CsKRhF6 (P3m1) by DFT (PBEsol) => volume 17.3 Å³/atom
CuMgP2O7 (C2/c) by DFT (PBEsol) => volume 10.8 Å³/atom